Calculated properties

| Formula | Symmetry | Case | Functional | Ionisation energy [eV] |
|---|---|---|---|---|
| (010) NbLi2O3 surface | C2/m | 4.4 Å thick film | HSE06 hybrid DFT | 5.50 |
| In2GaP2Sb | Cm | (010) surface, 6.3 Å film | HSE12s | 5.37 |
| (100) Li2KSb surface | Pmmn | 14.2 Å thick film | GGA-PBEsol | 3.83 |
| (100) SnHgNa2Se4 surface | I-4 | 6.7 Å thick film | GGA-PBEsol | 5.92 |